Within r2SCAN on HSE06 geometries, substitutional copper on the hafnium site in monoclinic HfO₂ (P2₁/c, no. 14) (charge +1, spin 1, about C1 symmetry, nucleus: Hf with 7 O at 2.06 to 2.17 Å, 4.44 Å from the atom with the most spin) (remark: hardly checked against measurements for such a metal; a lower, rearranged state exists; the ground state is unsure; the isotropic part lacks core polarization) is found to have an isotropic ¹⁷⁷Hf hyperfine coupling a of -11.7 MHz and an axial ¹⁷⁷Hf hyperfine coupling b (A∥ = a + 2b) of 0.32 MHz.